Calculations on gaseous GeMe2(SiH3)⁻ (singlet, anion of: dimethyl(silyl)germanium) with ωB97X-D3(BJ) yield a zero-point energy of 2.603 eV. Calculations on the AlH2(CH3) adsorbate on the Al/Sc-terminated Al3Sc(111) facet with rev-vdW-DF2 (remark: this method missed its lab check; some starts fell apart, so it may be short-lived) yield an adsorption energy (negative if bound) of -1.98 eV and a formation energy (against Al(s), CH4(g) and H2(g)) of -0.39 eV. Calculations on the reaction Mo(CH2CHCH2)Cp(CO)2* → Mo(CH2CHCH2)Cp(CO)* + CO* on Mo(110) precovered with 1.1 (Cp) per nm² (1.75 nm² cell) with optB88-vdW//rev-vdW-DF2 (remark: the same calculation in rev-vdW-DF2 missed its lab check on clean surfaces' barriers; it may split as it lands) yield an activation barrier from the adsorbed reactant of 0.30 eV. Calculations on the C-C pair (C_{O}–C_{O}) in beta-gallia (in its lowest form at each charge) with hybrid DFT (HSE06) (remark: the supercell may bias an open shell's anisotropy; a charge isn't stable at this strain; not checked against measurements) yield a change in formation energy at +2% biaxial strain in the (001) plane (charge +1, Fermi level at the valence band top) of -22 meV. With PBE0-D3(BJ)//ωB97X-D3(BJ), we obtain for the dissociation of gaseous WF3(OH) into WF3 and OH (remark: not checked against measurements; a ground state's spin is unsure) a bond dissociation energy at 0 K of 4.36 eV. Calculations on a Zn atom (bonded to 4 O; 2.58 Å from the defect) at interstitial H (charge -1; as H on metal; nearest metals Zn at 1.7 Å, Zn at 1.8 Å, Zn at 2.6 Å, Zn at 3.3 Å and Zn at 3.3 Å) in amorphous Ga-Zn oxide (Ga:Zn = 1:5) with LAK on r²SCAN geometries (remark: such values missed their lab check; a learned potential made the glass; usually not the lowest form at this charge) yield a quadrupole coupling C_Q of ⁶⁷Zn of -17.5 MHz. Calculations on a free-standing (-101) slab of monoclinic (P21/c) ZrO2 with 8 cation layers (with 3 HF taken up on each face per 35 Å² cell) with one-shot HSE06 on r²SCAN+rVV10 orbitals and geometries (remark: not checked against measurements) yield a surface energy (mean of both faces, relative to the crystal and free HF at 0 K) of -0.9 J/m², an energy relative to the bulk monoclinic (P21/c) phase and free HF at 0 K of -262.0 meV per cation and an energy change from the bare film (per HF taken up, negative if favorable) of -1.705 eV. Calculations on MgCp2 adsorbed on hydroxylated α-Al2O3(0001), with 15.3 bridging OH per nm² (coverage 0.73 per nm², intact) with r²SCAN+rVV10 (remark: partly dissociated, with a bond stretched by over 18%) yield a deformation energy of the surface of 0.85 eV, a deformation energy of the adsorbate of 2.71 eV, an interaction energy of the deformed adsorbate and surface of -4.36 eV and a nonlocal dispersion term of the adsorption energy of -0.62 eV. Calculations on a Hf atom (bonded to 7 O at 2.06 to 2.31 Å; 5.1 Å from the defect's centre; 5.2 Å into the monoclinic HfO2(010) from the electrode's outer plane) at a Ti vacancy (in the electrode's outer plane) in a stack of m-phase HfO2(010) film between TiN(001) contacts with DFT (r2SCAN) (remark: one small model of the interface; the stack has a lower, rebuilt form) yield a Bader charge of Hf (ground state) of 2.71 e. With RPBE//r²SCAN+rVV10, we obtain for the reaction InCH3(g) + H* → InH(CH3)* (insertion in a surface bond) at a surface P atom on H:In0.5Ga0.5P(001)-2×2 (one H on each dimer, 1.28 nm² cell) (remark: not checked against measurements; one random arrangement of the alloy) an activation barrier (from the adsorbed state) of 0.64 eV, a transition-state energy (relative to the separated reactants) of 0.48 eV and a reverse barrier of 0.97 eV. With DFT (r2SCAN), we obtain for an H atom (of a hydroxyl; nearest O at 0.972 and 2.39 Å; its O has Zn at 2.12 Å (which has 4 O), Zn at 2.18 Å (4 O), In at 2.22 Å (5 O)) at interstitial H (charge +1; as a hydroxyl; nearest metals Zn at 2.5 Å, Zn at 2.6 Å, In at 2.7 Å, In at 3.0 Å and Zn at 3.3 Å) in amorphous indium gallium zinc oxide with an atomic ratio of In:Ga:Zn = 5:1:6 (remark: such values missed their lab check, which had only other elements; a learned potential made the glass) a quadrupole coupling C_Q of ²H of 0.286 MHz and a field-gradient asymmetry η of 0.01. With HSE06-D3(BJ)//r²SCAN+rVV10 with a CCSD(T) cluster correction, we obtain for the etch step (*Si)SiF3 + HCl(g) → *SiH + SiClF3(g) (HCl breaking the last Si-Si back bond) on H/Si(111) at a coverage of one H on every top-layer Si atom (1.15 nm² cell) (remark: r2SCAN+rVV10 missed its lab check on barriers) an activation barrier (from the adsorbed state) of 2.02 eV, a transition-state energy (relative to the separated reactants) of 1.83 eV, a reverse barrier (from the adsorbed products) of 2.69 eV and an overall barrier (largest rise from any state to a later one, desorption included) of 2.02 eV.